Computed values

r²SCAN gives interstitial lithium diffusion in α-alumina (path: the lowest for long-range travel within one plane, charge +1) (remark: a rival form or path lies close; not checked against measurements) a ΔV_m (> 0 if the migration barrier rises under compression) of 6.2 Å³, a strain derivative of the migration barrier for biaxial strain in the (001) plane (tensile positive) of -132 meV/%, a lowest (signed) strain coefficient of the migration energy among orientations, under uniaxial tension along [100] of -81 meV/% and an upper limit over orientations of the slope of hopping barrier versus tensile strain, uniaxial loading along [100] of -18 meV/%.
r²SCAN predicts that the arsenic–vacancy pair moving on the silicon sublattice in 4H-silicon carbide (path: the lowest for long-range travel, charge +1) (remark: a change of spin could lower the barrier; a rival form or path lies close; not checked against measurements) has a ΔV_m (> 0 if the migration barrier rises under compression) of 9.9 Å³, a strain derivative of the migration barrier for biaxial strain in the (001) plane (tensile positive) of -136 meV/%, a lowest (signed) strain coefficient of the migration energy among orientations, under uniaxial tension along [100] of -139 meV/% and an upper limit over orientations of the slope of hopping barrier versus tensile strain, uniaxial loading along [100] of 115 meV/%.
PBEsol gives Au migration by the interstitial mechanism in diamond cubic Si (Fd-3m) (path: the lowest for long-range travel, charge +1) (remark: the same calculation in r2SCAN missed its lab check) a ΔV_m (> 0 if the migration barrier rises under compression) of -3.5 Å³, a strain derivative of the migration barrier for biaxial strain in the (001) plane (tensile positive) of 25 meV/%, a lowest (signed) strain coefficient of the migration energy among orientations, under uniaxial tension along [110] of 6 meV/% and an upper limit over orientations of the slope of hopping barrier versus tensile strain, uniaxial loading along [110] of 17 meV/%.
HSE06 gives Co migration by the interstitial mechanism in monoclinic HfO2 (P21/c) (path: the lowest for long-range travel along one line, charge +2) (remark: a change of spin could lower the barrier; a rival form or path lies close; not checked against measurements) a ΔV_m (> 0 if the migration barrier rises under compression) of 6.2 Å³.
r²SCAN predicts that P migration by the interstitial mechanism in HfZrO4 (Pc) (an ordered alloy, path: the lowest for long-range travel along one line, charge -1) (remark: a rival form or path lies close; not checked against measurements) has a ΔV_m (> 0 if the migration barrier rises under compression) of 2.4 Å³, a strain derivative of the migration barrier for biaxial strain in the (001) plane (tensile positive) of -72 meV/% and a slope of the hopping barrier versus tensile strain for uniaxial loading along [100] of -37 meV/%.
PBEsol gives interstitial antimony diffusion in w-aluminum nitride (path: the lowest for long-range travel within one plane, charge -1) (remark: depends on the cell's size; a rival form or path lies close; not checked against measurements) a ΔV_m (> 0 if the migration barrier rises under compression) of 2.6 Å³, a strain derivative of the migration barrier for biaxial strain in the (001) plane (tensile positive) of 222 meV/%, a lowest (signed) strain coefficient of the migration energy among orientations, under uniaxial tension along [100] of 73 meV/% and an upper limit over orientations of the slope of hopping barrier versus tensile strain, uniaxial loading along [100] of 88 meV/%.
r²SCAN gives interstitial potassium diffusion in monoclinic zirconia (path: the lowest for long-range travel along one line, charge +1) (remark: a rival form or path lies close; not checked against measurements) a ΔV_m (> 0 if the migration barrier rises under compression) of 8.0 Å³, a strain derivative of the migration barrier for biaxial strain in the (001) plane (tensile positive) of -107 meV/% and a slope of the hopping barrier versus tensile strain for uniaxial loading along [100] of -67 meV/%.
HSE06 predicts that interstitial beryllium diffusion in germanium-I (path: the lowest for long-range travel, charge +2) (remark: the same calculation in r2SCAN missed its lab check) has a ΔV_m (> 0 if the migration barrier rises under compression) of -3.1 Å³, a strain derivative of the migration barrier for biaxial strain in the (001) plane (tensile positive) of 18 meV/% and a slope of the hopping barrier versus tensile strain for uniaxial loading along [110] of 9 meV/%.
PBEsol gives Ge migration by the vacancy mechanism in MnP-type NiSi (Pnma) (path: the lowest for long-range travel along one line, on Si's site, paired with a vacancy of Si) (remark: a rival form or path lies close; not checked against measurements) a ΔV_m (> 0 if the migration barrier rises under compression) of 5.1 Å³, a strain derivative of the migration barrier for biaxial strain in the (001) plane (tensile positive) of -82 meV/% and a slope of the hopping barrier versus tensile strain for uniaxial loading along [100] of -57 meV/%.
HSE06 predicts that interstitial chlorine diffusion in bixbyite indium oxide (Ia-3) (path: the lowest for long-range travel, charge +1) (remark: a rival form or path lies close; not checked against measurements) has a ΔV_m (> 0 if the migration barrier rises under compression) of 0.6 Å³, a strain derivative of the migration barrier for biaxial strain in the (001) plane (tensile positive), minimum over orientations of -78 meV/%, a dE_m/dε for in-plane biaxial strain, (001) plane (ε > 0 in tension, max. over orientations) of 95 meV/%, a lowest (signed) strain coefficient of the migration energy among orientations, under uniaxial tension along [110] of -71 meV/% and an upper limit over orientations of the slope of hopping barrier versus tensile strain, uniaxial loading along [110] of 62 meV/%.
HSE06 predicts that the sodium–vacancy pair moving on the zinc sublattice in wurtzite zinc oxide (P6_3mc) (path: the lowest for long-range travel within one plane, charge -3) (remark: the pair may not be bound; a rival form or path lies close; not checked against measurements) has a ΔV_m (> 0 if the migration barrier rises under compression) of -4.7 Å³, a strain derivative of the migration barrier for biaxial strain in the (001) plane (tensile positive) of 72 meV/%, a lowest (signed) strain coefficient of the migration energy among orientations, under uniaxial tension along [100] of -30 meV/% and an upper limit over orientations of the slope of hopping barrier versus tensile strain, uniaxial loading along [100] of 83 meV/%.